Compound  Space group  Case  Theory  Remark  Surface energy γ [J m⁻²]
(102)-oriented Pt2ErSi2 surface  I4/mmm  -  r²SCAN  -  1.4
Rb2YbI2Cl2  I4/mmm  (112) surface  r2SCAN+rVV10  -  0.4
(110)-oriented CsCl-type PtSc surface  -  -  r²SCAN  -  1.3
(213)-oriented PbS2 surface  I4/mcm  -  r2SCAN+rVV10  -  0.5
(112)-oriented RhAcSi3 surface  I4mm  -  r²SCAN  -  1.2
(10-12)-oriented 1H-AlCaSi surface  P-6m2  -  r²SCAN  -  1.0
Sr-hardystonite (ZnSr2Si2O7)  -  (111) facet  r²SCAN  -  1.3
(121)-oriented SnAlLiSe4 surface  I-4  -  r2SCAN+rVV10  may be polar  0.6
(0001)-oriented Rh2Al2ZnO7 surface  R3m  -  r²SCAN  may be polar  1.9
(001)-oriented Ni2KSi2 surface  I4/mmm  NM calculation  PBE  -  0.4
(111)-oriented RuScH surface  Pmma  -  r²SCAN  -  2.0
(010)-oriented Ga4Ca surface  C2/m  -  r²SCAN  -  0.7